Calculations on Cu₄BiO₄ [P4/nmm, no. 129] with r²SCAN+rVV10 yield a magnetic moment of 0.00 μB/atom. With r2SCAN, we obtain for Pd₁₃Co₂Ti₅ [P4/m, no. 83] a magnetic moment of 0.05 μB/atom. With r²SCAN+U, we obtain for ZrAu₂NiO₄ [P-1, no. 2] a magnetic moment of 0.00 μB/atom. With r2SCAN, we obtain for Th₄Sr₂H₁₃ [P3m1, no. 156] a magnetic moment of 0.00 μB/atom. With r2SCAN, we obtain for Mn₂BaN₂ [C2/c, no. 15] a magnetic moment of 0.00 μB/atom. Calculations on Mo₂VN₄ [Pm, no. 6] with r2SCAN yield a magnetic moment of 0.00 μB/atom. Calculations on GaMn₃V₄ [Im-3m, no. 229] with r2SCAN yield a magnetic moment of 0.05 μB/atom. Calculations on NbCo₂Te₆ [P-3m1, no. 164] with r²SCAN+rVV10 (remark: the magnetic order is undecided) yield a magnetic moment of 0.00 μB/atom.